{"compound": "KIr(SO₄)₂", "space_group": "C2/m", "method": "r2SCAN", "heat of formation [eV/atom]": -1.4}
{"compound": "MoBe2C2", "space_group": "P63/mmc", "method": "r2SCAN", "heat of formation [eV/atom]": -0.2}
{"compound": "γ-copper monoiodide", "method": "r2SCAN+D4", "heat of formation [eV/atom]": -0.2, "measured": "formation enthalpy = -67.8 kJ/mol, or -0.351 eV/atom (298.15 K)"}
{"compound": "FeAsF₆", "space_group": "R3", "method": "r2SCAN+U", "heat of formation [eV/atom]": -2.3}